When EuBr2 [P-3m1, no. 164] is calculated with r2SCAN+rVV10, the electron effective mass is 0.69 mₑ.
We ran r2SCAN+rVV10 on Cs2Sc2HfS6 [C2/m] and found that its electron effective mass is 0.74 mₑ.
When MgGeP2O8 [C2/m, no. 12] is calculated with DFT-r2SCAN, the electron effective mass is 0.60 mₑ.
We ran r2SCAN+U on FeOF [P21/c] and found that its electron effective mass is 22.00 mₑ.
We ran DFT-r2SCAN on HfCrKS4 [Pm, no. 6] and found that its electron effective mass is 0.98 mₑ.
When WSnO4 [Pnna, no. 52] is calculated with DFT-r2SCAN, the electron effective mass is 2.00 mₑ.
We ran r2SCAN+rVV10 on Ba6TeSe2S3 [C2/m, no. 12] and found that its electron effective mass is 0.43 mₑ.
When Ra2Cu2CmNbO8 [P4/mmm, no. 123] is calculated with DFT-r2SCAN, the electron effective mass is 1.00 mₑ.
We ran r2SCAN+rVV10 on U3Fr2S8 [C2/m, no. 12] and found that its electron effective mass is 2.30 mₑ.
When Ca2LaSbO6 [R-3] is calculated with DFT-r2SCAN, the electron effective mass is 0.58 mₑ.
When Bi3GdO4Cl4 [Pmm2, no. 25] is calculated with r2SCAN+rVV10, the electron effective mass is 0.35 mₑ.
When U2CaRa3O9 [P-3m1, no. 164] is calculated with r2SCAN+U, the electron effective mass is 5.50 mₑ.
When Ti2NaI6 [C2, no. 5] is calculated with r2SCAN+U+rVV10, the electron effective mass is 3.40 mₑ.
We ran DFT-r2SCAN on KTbC2O6 [C2/c, no. 15] and found that its electron effective mass is 1.30 mₑ.
We ran r2SCAN+U+rVV10 on Ti2I3Cl3 [Pm, no. 6] and found that its electron effective mass is 8.00 mₑ.
When ZnAs2 [I4_122, no. 98] is calculated with DFT-r2SCAN, the electron effective mass is 0.19 mₑ. Measurements on ZnAs2 (monoclinic, P21/c) find an electron mass of 0.35 m_e.
We ran r2SCAN+rVV10 on BaAs2P [C2/m, no. 12] and found that its electron effective mass is 0.45 mₑ.
When Cs2PtC2O6 [C2/m, no. 12] is calculated with DFT-r2SCAN, the electron effective mass is 0.97 mₑ.
We ran DFT-r2SCAN on PdPbKF6 [Imma, no. 74] and found that its electron effective mass is 2.20 mₑ.
We ran DFT-r2SCAN on KTiCO7P [P2_1, no. 4] and found that its electron effective mass is 18.00 mₑ.
When ZnSbO2Br [P2_1/m, no. 11] is calculated with r2SCAN+rVV10, the electron effective mass is 0.84 mₑ.
We ran r2SCAN+rVV10 on AgBSe2 [P2_1, no. 4] and found that its electron effective mass is 0.75 mₑ.
We ran DFT-r2SCAN on ThCrSrN4 [P2_1/m, no. 11] and found that its electron effective mass is 1.80 mₑ.
When C6H14N4S2 [P-1, no. 2] is calculated with r2SCAN+rVV10, the electron effective mass is 8.30 mₑ.